Calculated properties

Crystal; Symmetry; System; Theory; Remark; Result
the gas-phase reaction Hf(CH3O)(MeCp)2(CH3) + C6H5OH → Hf(OC6H5)(MeCp)2(CH3) + CH3OH; -; "second reactant: a molecular model of a phenolic hydroxyl; surface modeled: an oxidised carbon mask, or a resist"; transition-state theory with Eckart tunneling on ωB97M-V//ωB97X-D3(BJ); "not checked against measurements; overstated, as the saddle lies below the reactants"; "decadic logarithm of the fraction of reactive collisions in the infinite-pressure limit at 100 °C -6.5; decadic logarithm of the fraction of reactive collisions in the infinite-pressure limit at 200 °C -6.8; decadic logarithm of the fraction of reactive collisions in the infinite-pressure limit at 300 °C -6.9; decadic logarithm of the fraction of reactive collisions in the infinite-pressure limit at 400 °C -7.0"
wurtzite ZnO; P63mc; Ga on Zn's site next to a vacancy of Zn, charge 0, spin 1/2, about C1 symmetry; PBEsol on HSE06 geometries; -; "combined contribution of all gallium atoms to the net spin magnetisation 0.00 electrons; combined contribution of all oxygen atoms to the net spin magnetisation 0.87 electrons; combined contribution of all zinc atoms to the net spin magnetisation 0.13 electrons"
amorphous indium zinc oxide (1:3 In:Zn) with one O replaced by N; -; parent site O, CN = 4: Zn (2.02 Å), In (2.11, 2.11, 2.45 Å); HISS; "a learned potential made the glass; not checked against measurements, and a related check on crystals missed; a single hole may be bound too weakly; one site in one model"; "(0/+1) CTL below the CBM 1.28 eV; (−1/0) CTL below the CBM 0.64 eV; (0/+1) CTL above the VBM 1.69 eV; (−1/0) CTL above the VBM 2.33 eV"
single Mo adatom at an Ti-substituted close-packed step of Mo(110), with every second edge atom replaced by Ti; -; -; GGA-PBEsol; "the adatom is metastable, as it's lower once it enters or rearranges the surface; the added element's arrangement is assumed"; "first-neighbour Mo distance at the step foot 2.38 Å; Bader charge at the step's foot -0.22 e; unsigned Hirshfeld atomic spin moment at the foot of the step 0.00 Bohr magnetons"
Al(CH3CH(CH2)CH3)2Cl* → Al(CH3CH(CH2)CH3)Cl* + CH3CH(CH2)CH3* on the Al/Ni-terminated NiAl(110) surface; -; -; harmonic transition-state theory on r²SCAN+rVV10//rev-vdW-DF2; the same calculation in rev-vdW-DF2 missed its lab check on barriers; "log10 of the forward rate constant in s⁻¹ at 200 °C 9.6; log10 of the forward rate constant in s⁻¹ at 300 °C 10.1; log10 of the forward rate constant in s⁻¹ at 400 °C 10.5; 300 °C reverse rate constant per site at unit coverages, log10(k/s⁻¹) 9.3; base-10 logarithm of the reactive sticking coefficient at 300 °C 0.0"
ZnF2 bulk; P42/mnm; etch reaction ZnF2(s) + 2 HCl(g) → ZnCl2(g) + 2 HF(g); r²SCAN+rVV10; -; overall reaction energy per atom removed 1.54 eV
CH3I_ad → CH3_ad + I_ad on PtSi (011) (Si-terminated, axes b < a < c); -; -; rev-vdW-DF2; not checked against measurements; ΔE_rxn (species adsorbed separately) -2.28 eV
amorphous In-Ga-Zn oxide (In:Ga:Zn = 1:1:2); -; "O atom (bonded to 2 In and 2 Zn; 3.44 Å from the defect) at interstitial H (charge +1; as a hydroxyl; nearest metals Zn at 2.5 Å, Zn at 2.6 Å, Zn at 2.6 Å, Zn at 2.9 Å and Zn at 3.0 Å)"; r²SCAN; "such values missed their lab check; a learned potential made the glass; includes a lasting rearrangement of the glass"; "¹⁷O quadrupole coupling constant (C_Q) -2.81 MHz; electric field gradient asymmetry parameter 0.39"